DFT results

## charge-compensated Y-doped tetragonal HfO2 (P42/nmc) with Y on 6.25% of cation sites and vacancies on 1.56% of O sites, on a (001) polar-phase template at +3% epitaxial strain, in its own energetically favored orientation, one Hf30Y2O63 quasirandom configuration
DFT (PBEsol) results
remark: the same calculation in r2SCAN+rVV10 missed its lab check; the tetragonal cell is distorted, and is tetragonal only on average
energy above the polar Pca2_1 film: -7.5 meV per formula unit